{"compound": "monoclinic GaAl3PN2As", "space_group": "Pm", "method": "r2SCAN", "computed bandgap energy [eV]": 0.15}